{"compound": "(112̄0) GaBNP surface", "space_group": "P3m1, #156", "system": "thickness t = 7.9 Å", "method": "MS0", "ionization potential [eV]": 5.4}
{"compound": "Ga₅InTe₃Se₃", "space_group": "Cm, #8", "system": "two-dimensional crystal, thickness 1 layer", "method": "HISS", "remark": "doubtful", "ionization potential [eV]": 5.9}
{"compound": "(110) MgGeN₂ surface", "space_group": "I4̄2d, #122", "system": "thickness t = 8.3 Å", "method": "HSE06", "ionization potential [eV]": 6.1}
{"compound": "Ga₂In₂SSe₃", "space_group": "Pm, #6", "system": "two-dimensional crystal, thickness 1 layer", "method": "r2SCAN+D3(BJ)", "remark": "doubtful", "ionization potential [eV]": 6.3}